Relaxed structures from a DFT study of interstitial B at the Frank partial of vacancy type in Si (Fd-3m)

They can include metastable forms and reference structures, such as a clean host or a free molecule. Learned potentials proposed many of the starting structures, and made any amorphous part.

The defect in the dipole's cell (BSi616, charge -1), relaxed in r2SCAN:
617
Lattice="21.269 -20.057 -2.2998 19.0102 20.057 1.6686 0 0 15.3992" pbc="T T T"
Si 34.024 -6.032 -0.563
Si 34.016 -3.625 -0.563
Si 29.53 -3.279 -0.641
Si 36.261 -2.778 -0.593
Si 36.303 -0.382 -0.607
Si 31.862 -7.074 -0.547
Si 22.996 -13.388 -0.353
Si 23.023 -11.038 -0.362
Si 29.716 -10.607 -0.447
Si 25.249 -10.176 -0.394
Si 25.272 -7.823 -0.401
Si 20.741 -7.288 -0.36
Si 27.457 -6.843 -0.443
Si 20.728 -4.985 -0.362
Si 27.466 -4.488 -0.44
Si 22.925 -4.214 -0.373
Si 18.595 -1.134 -0.383
Si 18.445 -17.271 -0.314
Si 20.715 -16.522 -0.329
Si 20.742 -14.172 -0.328
Si 16.231 -13.262 -0.285
Si 16.225 -10.915 -0.284
Si 18.5 -10.315 -0.323
Si 18.506 -8.003 -0.336
Si 14.018 -6.875 -0.289
Si 14.035 -4.542 -0.33
Si 16.34 -4.167 -0.349
Si 22.73 -1.937 -0.318
Si 24.828 -1.114 -0.256
Si 11.76 -9.704 -0.184
Si 11.728 -7.319 -0.156
Si 24.705 1.155 -0.234
Si 26.934 1.486 -0.162
Si 7.356 -6.05 -0.076
Si 7.389 -3.633 -0.035
Si 9.659 -2.885 -0.043
Si 0.574 0.394 0.036
Si 2.82 -0.381 0.055
Si 7.311 0.437 0.137
Si 9.546 -0.35 0.244
B 29.52 -0.303 1.157
Si 30.696 -3.925 1.324
Si 13.178 -1.367 1.272
Si 39.712 -0.376 1.325
Si 32.989 -0.34 1.332
Si 37.472 0.401 1.314
Si 30.72 -6.345 1.375
Si 32.846 -2.812 1.351
Si 15.457 -1.139 1.424
Si 32.988 3.792 1.409
Si 32.981 6.17 1.431
Si 26.371 -13.262 1.541
Si 26.396 -10.888 1.526
Si 28.579 -9.894 1.485
Si 28.608 -7.509 1.474
Si 24.126 -7.133 1.533
Si 24.134 -4.801 1.54
Si 26.324 -3.845 1.509
Si 30.988 0.874 1.516
Si 15.433 1.126 1.521
Si 30.723 3.209 1.48
Si 28.551 7.379 1.504
Si 28.52 9.759 1.529
Si 21.864 -17.286 1.594
Si 24.121 -16.49 1.581
Si 17.333 -14.107 1.633
Si 24.142 -14.128 1.569
Si 19.607 -13.412 1.604
Si 19.63 -11.074 1.599
Si 21.882 -10.31 1.569
Si 21.9 -7.976 1.561
Si 15.111 -7.735 1.632
Si 17.401 -7.232 1.593
Si 17.42 -4.936 1.577
Si 19.637 -4.22 1.567
Si 12.964 -3.653 1.594
Si 19.604 -1.915 1.554
Si 26.121 -1.536 1.624
Si 21.746 -1.145 1.607
Si 17.539 1.949 1.59
Si 23.949 4.188 1.638
Si 26.251 4.583 1.63
Si 26.265 6.915 1.609
Si 21.789 8.039 1.648
Si 24.081 10.981 1.618
Si 24.092 13.343 1.632
Si 12.845 -10.618 1.728
Si 15.119 -10.075 1.651
Si 27.71 0.252 1.704
Si 21.7 1.156 1.658
Si 23.844 1.917 1.736
Si 17.361 4.228 1.67
Si 12.776 4.415 1.735
Si 19.562 5.005 1.656
Si 19.55 7.312 1.67
Si 14.992 7.807 1.712
Si 15.021 10.167 1.72
Si 21.8 10.358 1.651
Si 17.249 11.044 1.689
Si 17.275 13.397 1.694
Si 19.531 14.187 1.671
Si 19.558 16.538 1.683
Si 21.832 17.292 1.672
Si 8.411 -6.991 1.834
Si 10.656 -6.364 1.795
Si 10.659 -3.947 1.84
Si 12.805 6.792 1.753
Si 10.569 10.583 1.771
Si 3.973 -3.551 1.921
Si 6.243 -2.801 1.908
Si 10.693 3.141 1.933
Si 6.231 3.657 1.941
Si 6.241 6.05 1.913
Si 8.421 7.047 1.878
Si 6.193 -0.389 2.037
Si 3.957 0.407 1.992
Si 3.995 2.8 1.954
Si 10.562 0.677 2.224
Si 29.646 -0.96 3.034
Si 12.603 -0.118 3.138
Si 34.025 -3.635 3.247
Si 36.273 -2.783 3.248
Si 36.379 -0.389 3.249
Si 34.177 0.427 3.225
Si 31.859 -7.069 3.304
Si 34.028 -6.039 3.271
Si 29.587 -3.344 3.319
Si 34.062 2.848 3.311
Si 36.325 3.584 3.293
Si 29.715 -10.606 3.406
Si 27.46 -6.84 3.413
Si 27.474 -4.482 3.426
Si 16.451 -1.899 3.37
Si 14.222 1.582 3.44
Si 29.63 4.106 3.409
Si 29.622 6.485 3.434
Si 31.882 7.06 3.374
Si 18.452 -17.272 3.543
Si 20.72 -16.521 3.526
Si 20.746 -14.172 3.525
Si 22.999 -13.387 3.499
Si 23.026 -11.037 3.489
Si 18.483 -10.335 3.528
Si 25.252 -10.175 3.457
Si 18.5 -8.016 3.515
Si 25.276 -7.822 3.453
Si 20.739 -7.291 3.49
Si 20.736 -4.983 3.487
Si 14.034 -4.541 3.521
Si 16.34 -4.167 3.501
Si 22.938 -4.206 3.472
Si 22.793 -1.922 3.518
Si 18.593 -1.134 3.469
Si 18.546 1.165 3.518
Si 27.341 3.675 3.536
Si 25.179 7.776 3.541
Si 25.172 10.12 3.537
Si 27.444 10.681 3.474
Si 16.188 -13.316 3.565
Si 16.201 -10.952 3.567
Si 14.018 -6.873 3.563
Si 24.914 -1.11 3.554
Si 24.948 1.157 3.631
Si 20.688 1.936 3.573
Si 13.976 3.866 3.635
Si 20.658 4.242 3.576
Si 16.164 4.821 3.605
Si 22.877 4.96 3.567
Si 16.16 7.148 3.628
Si 22.891 7.259 3.569
Si 18.386 7.996 3.6
Si 18.401 10.329 3.608
Si 20.655 11.099 3.581
Si 13.902 13.265 3.648
Si 20.679 13.439 3.59
Si 16.129 14.141 3.622
Si 22.956 14.142 3.565
Si 16.148 16.506 3.622
Si 18.408 17.303 3.611
Si 11.76 -9.701 3.67
Si 11.729 -7.317 3.696
Si 27.261 1.349 3.738
Si 11.669 7.485 3.691
Si 11.705 9.872 3.691
Si 13.879 10.887 3.65
Si 7.355 -6.05 3.776
Si 7.388 -3.633 3.816
Si 9.658 -2.885 3.807
Si 9.561 6.317 3.803
Si 2.821 -0.38 3.908
Si 0.576 0.394 3.892
Si 7.365 2.873 3.869
Si 9.548 3.888 3.852
Si 7.309 0.438 3.988
Si 9.543 -0.349 4.093
Si 30.755 0.331 4.834
Si 13.172 -1.367 5.119
Si 32.99 -0.421 5.076
Si 30.76 -3.977 5.23
Si 32.91 -2.871 5.183
Si 39.723 -0.378 5.19
Si 37.488 0.399 5.184
Si 30.627 2.903 5.213
Si 32.894 3.66 5.239
Si 28.578 -9.894 5.34
Si 28.611 -7.509 5.332
Si 30.739 -6.38 5.259
Si 15.449 -1.138 5.27
Si 32.922 6.083 5.278
Si 21.865 -17.287 5.448
Si 24.122 -16.49 5.434
Si 24.143 -14.128 5.421
Si 26.371 -13.262 5.394
Si 19.622 -11.083 5.448
Si 26.397 -10.887 5.379
Si 21.876 -10.316 5.418
Si 21.895 -7.983 5.411
Si 17.396 -7.239 5.442
Si 24.121 -7.14 5.384
Si 17.419 -4.941 5.425
Si 24.12 -4.812 5.393
Si 19.639 -4.223 5.413
Si 26.309 -3.869 5.372
Si 12.961 -3.653 5.444
Si 19.625 -1.917 5.392
Si 21.773 -1.15 5.439
Si 15.429 1.126 5.368
Si 17.535 1.951 5.435
Si 28.552 7.395 5.375
Si 28.517 9.77 5.393
Si 17.318 -14.123 5.482
Si 19.595 -13.422 5.452
Si 15.107 -10.092 5.499
Si 15.106 -7.747 5.481
Si 26.096 -1.571 5.501
Si 21.751 1.152 5.48
Si 23.911 1.901 5.544
Si 17.36 4.229 5.518
Si 23.965 4.179 5.484
Si 26.27 4.556 5.468
Si 19.561 5.007 5.503
Si 26.274 6.896 5.454
Si 19.549 7.313 5.519
Si 21.788 8.039 5.496
Si 21.799 10.358 5.5
Si 17.249 11.045 5.538
Si 24.08 10.981 5.469
Si 24.091 13.343 5.482
Si 17.275 13.398 5.542
Si 19.531 14.189 5.52
Si 19.559 16.539 5.532
Si 21.832 17.293 5.522
Si 12.833 -10.643 5.575
Si 10.654 -6.364 5.645
Si 12.775 4.417 5.585
Si 12.804 6.793 5.603
Si 14.991 7.808 5.561
Si 15.021 10.168 5.568
Si 10.568 10.587 5.623
Si 8.408 -6.988 5.688
Si 10.658 -3.947 5.691
Si 8.421 7.049 5.73
Si 3.972 -3.549 5.771
Si 6.243 -2.8 5.758
Si 27.745 0.111 5.766
Si 3.956 0.407 5.846
Si 3.994 2.8 5.806
Si 10.693 3.142 5.783
Si 6.231 3.657 5.792
Si 6.241 6.05 5.765
Si 6.193 -0.388 5.89
Si 10.56 0.678 6.074
Si 29.757 -0.694 6.767
Si 12.6 -0.12 6.986
Si 34.078 0.402 7.042
Si 34.036 -6.052 7.129
Si 34.043 -3.653 7.112
Si 29.59 -3.164 7.099
Si 36.277 -2.788 7.101
Si 36.317 -0.392 7.081
Si 36.298 3.569 7.137
Si 31.874 -7.093 7.174
Si 16.453 -1.9 7.21
Si 34.027 2.819 7.152
Si 29.633 3.959 7.199
Si 31.866 7.024 7.218
Si 22.995 -13.386 7.348
Si 23.026 -11.034 7.339
Si 29.717 -10.609 7.259
Si 25.254 -10.165 7.307
Si 25.285 -7.806 7.303
Si 20.733 -7.298 7.34
Si 27.475 -6.807 7.265
Si 20.725 -4.991 7.337
Si 27.507 -4.431 7.274
Si 16.338 -4.169 7.347
Si 22.926 -4.217 7.325
Si 18.595 -1.135 7.301
Si 18.562 1.165 7.349
Si 14.215 1.582 7.284
Si 29.625 6.389 7.253
Si 27.441 10.685 7.331
Si 18.431 -17.278 7.389
Si 20.707 -16.525 7.373
Si 20.739 -14.175 7.373
Si 16.18 -13.324 7.415
Si 16.195 -10.961 7.416
Si 18.477 -10.342 7.377
Si 18.494 -8.023 7.364
Si 14.014 -6.88 7.41
Si 14.032 -4.546 7.369
Si 22.767 -1.935 7.373
Si 24.882 -1.123 7.425
Si 20.71 1.934 7.392
Si 27.328 3.657 7.401
Si 20.66 4.24 7.419
Si 22.879 4.955 7.408
Si 22.892 7.255 7.413
Si 25.181 7.767 7.383
Si 18.384 7.998 7.448
Si 25.172 10.114 7.383
Si 20.654 11.101 7.429
Si 20.678 13.44 7.439
Si 22.955 14.145 7.414
Si 11.756 -9.714 7.516
Si 11.725 -7.326 7.543
Si 24.866 1.143 7.514
Si 13.976 3.866 7.482
Si 16.163 4.822 7.453
Si 16.159 7.149 7.476
Si 11.669 7.485 7.542
Si 11.705 9.873 7.542
Si 18.401 10.331 7.457
Si 13.879 10.889 7.499
Si 13.901 13.269 7.493
Si 16.131 14.138 7.473
Si 16.148 16.502 7.471
Si 18.408 17.301 7.462
Si 7.354 -6.045 7.625
Si 7.387 -3.63 7.666
Si 9.657 -2.883 7.657
Si 27.149 1.353 7.662
Si 7.367 2.872 7.72
Si 9.549 3.887 7.703
Si 9.562 6.317 7.654
Si 2.822 -0.381 7.765
Si 0.578 0.393 7.754
Si 7.311 0.438 7.84
Si 9.546 -0.349 7.945
Si 30.721 0.346 8.82
Si 32.958 -0.428 8.944
Si 30.725 -3.898 9.036
Si 32.903 -2.868 9.034
Si 13.179 -1.367 8.967
Si 39.691 -0.378 9.034
Si 37.438 0.394 9.025
Si 30.722 -6.333 9.082
Si 15.458 -1.138 9.115
Si 30.612 2.893 9.102
Si 32.88 3.648 9.094
Si 32.916 6.07 9.127
Si 26.371 -13.26 9.241
Si 26.397 -10.884 9.227
Si 28.578 -9.887 9.187
Si 28.613 -7.498 9.178
Si 24.119 -7.141 9.234
Si 24.117 -4.813 9.241
Si 26.308 -3.869 9.219
Si 19.596 -1.921 9.236
Si 15.43 1.127 9.205
Si 28.556 7.343 9.203
Si 28.52 9.736 9.23
Si 21.861 -17.287 9.293
Si 24.119 -16.49 9.28
Si 17.312 -14.126 9.332
Si 24.142 -14.128 9.268
Si 19.591 -13.424 9.302
Si 19.619 -11.085 9.297
Si 21.874 -10.317 9.267
Si 15.102 -10.097 9.348
Si 21.893 -7.985 9.26
Si 15.101 -7.752 9.329
Si 17.39 -7.244 9.29
Si 17.411 -4.946 9.274
Si 19.628 -4.227 9.262
Si 12.963 -3.653 9.292
Si 21.736 -1.151 9.283
Si 21.697 1.149 9.334
Si 17.536 1.951 9.264
Si 23.95 4.181 9.335
Si 26.256 4.555 9.324
Si 19.562 5.007 9.348
Si 26.267 6.894 9.303
Si 21.787 8.04 9.34
Si 21.798 10.359 9.346
Si 24.079 10.984 9.312
Si 24.09 13.346 9.328
Si 12.829 -10.649 9.423
Si 26.067 -1.579 9.369
Si 23.842 1.908 9.41
Si 17.361 4.229 9.364
Si 12.777 4.414 9.434
Si 19.548 7.314 9.364
Si 14.992 7.808 9.411
Si 15.022 10.169 9.418
Si 17.25 11.044 9.389
Si 17.276 13.397 9.393
Si 19.532 14.188 9.372
Si 19.557 16.538 9.384
Si 21.832 17.292 9.373
Si 8.41 -6.992 9.529
Si 10.655 -6.365 9.492
Si 10.659 -3.947 9.538
Si 12.806 6.79 9.452
Si 10.576 10.57 9.485
Si 3.971 -3.552 9.621
Si 6.242 -2.8 9.609
Si 10.695 3.14 9.632
Si 6.232 3.657 9.643
Si 6.243 6.05 9.615
Si 8.422 7.046 9.582
Si 6.196 -0.389 9.741
Si 27.691 0.117 9.679
Si 3.961 0.407 9.698
Si 3.997 2.799 9.657
Si 10.568 0.677 9.925
Si 29.695 -0.677 10.725
Si 12.611 -0.118 10.836
Si 36.285 -0.391 10.942
Si 34.034 0.398 10.919
Si 31.866 -7.081 10.995
Si 34.031 -6.048 10.977
Si 34.033 -3.649 10.967
Si 29.583 -3.155 10.956
Si 36.268 -2.787 10.952
Si 34.014 2.816 11.011
Si 36.288 3.566 10.989
Si 29.717 -10.61 11.102
Si 27.477 -6.801 11.114
Si 27.499 -4.423 11.126
Si 16.45 -1.9 11.063
Si 14.232 1.581 11.134
Si 29.619 3.949 11.083
Si 29.618 6.379 11.11
Si 31.859 7.017 11.067
Si 18.438 -17.273 11.236
Si 20.711 -16.523 11.219
Si 20.743 -14.172 11.22
Si 22.998 -13.384 11.195
Si 23.028 -11.032 11.186
Si 18.475 -10.343 11.226
Si 25.256 -10.162 11.156
Si 18.49 -8.025 11.212
Si 25.287 -7.803 11.151
Si 20.728 -7.301 11.188
Si 20.717 -4.995 11.184
Si 14.032 -4.544 11.218
Si 16.337 -4.169 11.198
Si 22.914 -4.221 11.17
Si 22.718 -1.943 11.215
Si 18.591 -1.135 11.157
Si 18.52 1.164 11.195
Si 20.655 1.938 11.236
Si 25.174 7.783 11.224
Si 25.17 10.125 11.226
Si 27.443 10.678 11.166
Si 16.177 -13.324 11.265
Si 16.193 -10.961 11.265
Si 14.015 -6.877 11.258
Si 24.819 -1.123 11.263
Si 27.31 3.663 11.259
Si 13.979 3.864 11.332
Si 20.652 4.244 11.268
Si 16.166 4.82 11.302
Si 22.871 4.965 11.259
Si 16.16 7.148 11.327
Si 22.886 7.263 11.26
Si 18.387 7.995 11.298
Si 18.401 10.328 11.308
Si 20.655 11.098 11.28
Si 20.678 13.438 11.29
Si 16.133 14.138 11.325
Si 22.955 14.142 11.264
Si 16.149 16.503 11.326
Si 18.407 17.301 11.314
Si 11.757 -9.707 11.363
Si 11.726 -7.321 11.391
Si 24.804 1.144 11.363
Si 11.675 7.473 11.394
Si 11.714 9.856 11.395
Si 13.883 10.883 11.353
Si 13.907 13.263 11.351
Si 7.356 -6.05 11.472
Si 7.389 -3.634 11.514
Si 9.659 -2.885 11.506
Si 27.078 1.369 11.533
Si 9.564 6.312 11.503
Si 2.815 -0.382 11.609
Si 0.566 0.392 11.593
Si 7.369 2.871 11.57
Si 9.551 3.884 11.553
Si 7.315 0.437 11.688
Si 9.55 -0.35 11.794
Si 13.181 -1.366 12.819
Si 32.911 -0.422 12.843
Si 30.635 0.296 12.838
Si 30.731 -6.359 12.917
Si 30.735 -3.944 12.867
Si 32.894 -2.868 12.894
Si 39.691 -0.377 12.879
Si 37.441 0.397 12.87
Si 28.579 -9.894 13.031
Si 28.613 -7.509 13.023
Si 15.459 -1.139 12.97
Si 30.594 2.876 12.997
Si 32.864 3.649 12.952
Si 32.91 6.072 12.978
Si 28.551 7.372 13.045
Si 21.863 -17.286 13.141
Si 24.12 -16.49 13.128
Si 24.142 -14.128 13.117
Si 19.601 -13.417 13.149
Si 26.37 -13.261 13.09
Si 19.625 -11.079 13.145
Si 26.396 -10.887 13.075
Si 21.877 -10.315 13.115
Si 21.892 -7.983 13.108
Si 17.395 -7.238 13.141
Si 24.116 -7.142 13.08
Si 17.415 -4.941 13.124
Si 24.107 -4.815 13.086
Si 19.632 -4.225 13.114
Si 26.288 -3.866 13.064
Si 12.964 -3.652 13.142
Si 19.598 -1.919 13.094
Si 21.737 -1.148 13.146
Si 15.435 1.127 13.067
Si 17.542 1.949 13.133
Si 26.259 6.928 13.141
Si 28.518 9.754 13.074
Si 17.325 -14.112 13.18
Si 15.111 -10.084 13.197
Si 15.105 -7.742 13.178
Si 25.986 -1.582 13.203
Si 21.635 1.152 13.171
Si 23.759 1.928 13.231
Si 17.36 4.228 13.216
Si 23.944 4.196 13.184
Si 26.247 4.603 13.161
Si 19.56 5.005 13.202
Si 19.549 7.312 13.218
Si 21.788 8.039 13.194
Si 21.8 10.358 13.198
Si 17.25 11.044 13.24
Si 24.081 10.981 13.164
Si 24.092 13.343 13.18
Si 17.275 13.397 13.246
Si 19.531 14.187 13.222
Si 19.556 16.538 13.236
Si 21.831 17.291 13.223
Si 12.836 -10.633 13.271
Si 10.656 -6.365 13.342
Si 12.78 4.41 13.286
Si 12.809 6.786 13.306
Si 14.994 7.807 13.263
Si 15.023 10.168 13.273
Si 10.571 10.576 13.317
Si 8.411 -6.991 13.381
Si 10.66 -3.947 13.389
Si 8.421 7.045 13.428
Si 3.973 -3.552 13.47
Si 6.244 -2.802 13.457
Si 27.599 0.097 13.489
Si 3.959 0.406 13.541
Si 3.995 2.799 13.504
Si 10.696 3.139 13.483
Si 6.231 3.656 13.49
Si 6.242 6.049 13.463
Si 6.196 -0.39 13.587
Si 10.567 0.676 13.775
Si 29.478 -0.878 14.626
Si 12.608 -0.12 14.688
Si 34.061 0.428 14.775
Si 36.305 3.578 14.836
Si 16.453 -1.899 14.918
Si 34.031 2.849 14.859
Si 29.621 4.018 14.926
Si 29.615 6.426 14.95
Si 31.868 7.04 14.916
Si 14.227 1.579 14.99
Si 27.443 10.681 15.018
Si 18.542 1.166 15.067
Si 20.684 1.937 15.121
Si 27.305 3.742 15.085
Si 20.652 4.243 15.123
Si 22.869 4.963 15.115
Si 22.889 7.261 15.116
Si 25.177 7.778 15.085
Si 25.171 10.121 15.082
Si 20.656 11.098 15.131
Si 20.679 13.437 15.14
Si 22.957 14.141 15.115
Si 13.979 3.862 15.186
Si 16.166 4.819 15.155
Si 16.162 7.146 15.178
Si 11.671 7.483 15.24
Si 18.388 7.995 15.15
Si 11.706 9.87 15.239
Si 18.403 10.328 15.158
Si 13.878 10.892 15.204
Si 13.897 13.274 15.205
Si 16.127 14.141 15.175
Si 16.14 16.506 15.179
Si 18.402 17.302 15.164
Si 7.367 2.872 15.418
Si 9.55 3.886 15.401
Si 9.563 6.315 15.352
